crystal & symmetry & lab value & functional & remark & spin magnetic moment μ$_{S}$ on the holmium atom [μB] \\
\hline
hcp Ho & P6$_{3}$/mmc & ordered moment 9.5 μB (hexagonal, for Ho, neutron diffraction) & rev-vdW-DF2 & 4f moments left out & 0.00 \\